Computed values

Q: What does r2SCAN with HSE06 band edges give for Sb on Sn's site in MgSn(BO3)2 (R-3) (in the growth that favours it most)?
A: The formation energy (EF = Eg/2) is -0.15 eV.